δ′-niobium(III) nitride by PBEsol => DOS near EF (about ±0.2 eV) 0.200 states/eV per atom, mean Fermi speed 4.761 10⁵ m/s
CoCu₆Pt (P6̄m2), -1.5% biaxial strain in the (0001) plane by MACE-MPA-0 (machine-learned potential) => strain energy per atom 5.467 meV/atom, half-trace of the in-plane stress tensor (compression negative) -4.888 GPa
ordered InSe₀.₅S₀.₅, ultrathin sheet by PBE => computed energy band gap 1.6 eV
awaruite (FeNi₃), +1% uniaxial strain along [001] by EAM (force field) => strain energy per atom 0.765 meV/atom, σ (uniaxial, tension positive) 2.381 GPa
ClCsGeI₂ (Pmmm) by PBEsol => ρ 4.545 g/cc, average distance from each atom to its closest neighbor 3.014 angstrom, unit-cell edge length a 4.367 angstrom, unit-cell edge length b 5.156 angstrom, unit-cell edge length c 8.029 angstrom, mean distance d_avg of the 2 nearest atoms from the Ge site 2.578 angstrom
BaNb₃O₆ (R3m) by LDA (remark: doubtful: it includes the strain energy of another functional's geometry) => E_f -2.6 eV per atom
AlGaN₄Sc₂ (R3m), at 9 GPa by mBJ => directional harmonic mean hole mass ⟨1/mh*⟩⁻¹ 0.861 m_e
ordered Sn₀.₃₇₅Si₀.₆₂₅ (Pm) by PBE (remark: without LO-TO splitting) => highest phonon wavenumber at q = 0 (without LO–TO splitting) 445 cm-1